First-principles data

When Ba3Ho4O9 (space group R32, no. 155) is calculated with DFT (PBEsol) (remark: 4f moments left out), the total magnetic moment per atom is 0.00 μB per atom.

When VOF3 (space group P4_2nm, no. 102) is calculated with HSE06+D3, the total magnetic moment per atom is 0.00 μB per atom.